{"compound": "Mg2ZnCd3Se4Te2", "space_group": "P1", "method": "PET-OMAD-S (machine-learned potential)", "volume [Å³/atom]": 28.4}